First-principles data

Calculations on ZrBi (Cmcm) with DFT-r2SCAN yield an ε″ (interband, 3 eV) of 17 and an ε″ (interband, 5 eV) of 12.
With DFT-r2SCAN, we obtain for CaSbAsO6 (P-31c) an ab-plane hole mass of 8.6 m₀ and an effective hole mass along the crystallographic c axis of 3.5 m₀.
Calculations on CeZrSe4 (C2/m) with r2SCAN+rVV10 yield an electron effective mass m* (in-plane) of 10 m₀, an electron effective mass for density of states calculations of 8.2 m₀, an effective conduction band density of states (300 K) of 5.9e+20 cm^-3, an E_CB2 − E_CB1 of 0.07 eV, an effective mass of a hole (m*h) of 1.4 m₀ and an in-plane hole effective mass of 2.3 m₀.
Calculations on Y2Ag2Zn15 (R-3m) with DFT-r2SCAN yield a reflectance (λ = 450 nm) of 62 %, a reflectance (λ = 550 nm) of 56 %, a reflectance (λ = 633 nm) of 55 % and a reflectance (λ = 650 nm) of 56 %.
Calculations on C3H7CdNO6 (Pna21) with r2SCAN+rVV10 yield a shear modulus of 11.0 GPa, a Young's modulus of elasticity of 29.1 GPa, a Poisson's ratio of 0.32, a density of 2.54 g/cm³, a bulk modulus B of 27.4 GPa and an elastic anisotropy (universal index) of 0.17.
With DFT-HSE06, we obtain for Ag2BAsS4 (Pmn21) a theoretical smallest valence-to-conduction band separation at the same k-point of 2.05 eV and a theoretical electronic band gap Eg with SOC included of 1.94 eV.
Calculations on La2ScAlO6 (P21/c) with DFT-r2SCAN yield a me*[010] of 3.4 m₀, an electron effective mass at 3° from c* of 4.2 m₀ and an effective electron mass at 3° to the a direction of 6.0 m₀.
Calculations on ReOs3 (P63/mmc) with DFT-r2SCAN yield a shortest Re–Os bond length of 2.68 Å.
With DFT-r2SCAN, we obtain for Hf4CoCu (P4/mmm) a Hf 5d orbital occupancy per atom of 3.2, an occupied Hf 5d band center relative to the Fermi level of -1.73 eV, a Co 3d orbital occupancy per atom of 7.8, an occupied Co 3d band center relative to the Fermi level of -2.24 eV, a Cu 3d orbital occupancy per atom of 9.7 and an occupied Cu 3d band center relative to the Fermi level of -3.42 eV.
Calculations on Rb5AgAs2 (P63/mmc) with r2SCAN+rVV10 (remark: elastically unstable) yield a density of 3.74 g/cm³.
Calculations on Dy5Ge3B (P63/mcm) with DFT-r2SCAN yield an E_form of -0.76 eV per atom.
Calculations on EuReH9 (P63/mmc) with r2SCAN + SOC yield a total spin magnetisation (μ₀M_spin) of 0.85 T.
Calculations on SrCu3Zn (Imma) with DFT-r2SCAN yield an abs. cross section per particle volume (small sphere in water, 400–700 nm) of 29 μm²/μm³ and an abs. cross section per particle volume (small sphere in water, 700–1350 nm) of 4.6 μm²/μm³.
Calculations on CuAgGa (C2/m) with DFT-r2SCAN yield an elastic constant C11 of 184 GPa, an elastic constant C12 of 81.7 GPa, an elastic constant C13 of 95.2 GPa, an elastic constant C22 of 112 GPa, an elastic constant C23 of 97.3 GPa and an elastic constant C33 of 147 GPa.
Calculations on PtZnSi (Pnma) with DFT-r2SCAN yield an ε″ (interband, 3 eV) of 10 and an ε″ (interband, 5 eV) of 8.8.
Calculations on V4Ge2C (Pbam) with DFT-r2SCAN yield an unscreened intraband plasma energy of 2.58 eV, a minimum Drude plasma frequency over polarization directions of 2.14 eV, a lowest plasmon energy of 20.31 eV, a solar absorptance αs (opaque) of 44 %, a T_lum (film thickness 10 nm) of 19 % and a width of the hyperbolic region of 0.00 eV.
Calculations on HfCu5Al7 (Imm2) with DFT-r2SCAN yield a Hf 5d orbital occupancy per atom of 3.4, an occupied Hf 5d band center relative to the Fermi level of -2.49 eV, a Cu 3d orbital occupancy per atom of 9.7, an occupied Cu 3d band center relative to the Fermi level of -4.27 eV, an Al 3p orbital occupancy per atom of 2.4 and an occupied Al 3p band center relative to the Fermi level of -4.41 eV.
Calculations on Rb2Zn(H2P2O7)2·2H2O (P-1) with DFT-r2SCAN yield a bulk modulus K of 24 GPa.
With DFT-r2SCAN, we obtain for CsPu3F9 (Amm2) an E_hull of 118 meV per atom, an E_coh of 5.18 eV per atom, a density of 5.95 g/cm³ and a formation energy with SOC of -3.738 eV per atom.
Calculations on NiPtIn4 (P4/mmm) with DFT-r2SCAN yield a volume of 20.7 Å³/atom.
Calculations on Y2ScCu (P4mm) with DFT-r2SCAN yield a shortest Sc–Cu bond length of 2.79 Å, a shortest Y–Cu bond length of 3.04 Å and a shortest Y–Sc bond length of 3.21 Å.
With r2SCAN+U, we obtain for MgInCrO4 (P4122) an O 2p orbital occupancy per atom of 5.1 and an occupied O 2p band center relative to the valence band maximum of -2.89 eV.
Calculations on Fe2Cr3O12 (Pbcn) with r2SCAN+U yield a volume of 14.7 Å³/atom.
With r2SCAN+rVV10, we obtain for Tl2TeCl6 (Fm-3m) a Bader volume averaged over Tl sites of 31.3 Å^3, a Bader volume averaged over Te sites of 16.4 Å^3 and a Bader volume averaged over Cl sites of 28.5 Å^3.